At the hybrid DFT (HSE06) level, GaNbO4 (P1) (P1 order with 59% unlike pairs) shows a calculated band gap of 3.79 eV.

According to PET-MAD-S 1.6 (machine-learned potential), monoclinic Sc6As4TeS (No. 12) (under uniaxial strain of -1% in the [001] direction) has an energy relative to the unstrained cell of 0.885 meV/atom and a uniaxial stress, positive in tension of -1.347 GPa.

At the EAM (force field) level, tetragonal Au7Pt (No. 139) shows a shear modulus (Hill average) of 28.47 GPa, a Young's modulus (Hill average) of 80.88 GPa, an elastic constant C11 of 192.2 GPa, an elastic constant C12 of 162.2 GPa, an elastic constant C13 of 157.6 GPa and an elastic constant C33 of 185.2 GPa.

At the SCAN level, cubic VCd3 (No. 221) (under uniaxial strain of -1.5% in the [110] direction) (remark: not the ground state) shows a net moment of 0.77 μB per atom.

According to DFT-PBEsol, tetragonal SmPt2Zn2 (No. 123) has a spin polarisation near the Fermi level of 84.27 % and a largest spin moment on one atom of 5.545 μB.

According to DFT (r2SCAN), TiCoAl2 (P4/mmm) has a density of 4.908 g/cm³, a mean distance to the nearest neighbour of 2.538 Å, a lattice constant a of 2.811 Å, a lattice constant c of 6.886 Å and a mean distance from the Co site to its 12 nearest neighbours of 2.568 Å.

According to rev-vdW-DF2, triclinic Hg3GeO4 (No. 1) (+1.5% (100) biaxial strain) has a volume of 18.2 Å³ per atom.

According to DFT (r2SCAN), tetragonal Ac2HfN2S2 (No. 139) has an energy of formation of -2.23 eV per atom.

According to DFT-PBEsol, hexagonal RbScTe2 (No. 194) (remark: doubtful) has a static permittivity of 16.2.

According to r2SCAN+rVV10, cubic lead zinc tungstate (No. 225) (remark: doubtful) has a hole mass (harmonic mean over directions) of 0.727 m_e.

At the TM level, PuRuB4 (Cmmm) (+3% uniaxial strain along [010]) (remark: not the ground state) shows a net moment of 0.75 μB per atom.

According to MACE-MPA-0 (machine-learned potential), MnZn (P4/mmm) has a bulk modulus of 104 GPa.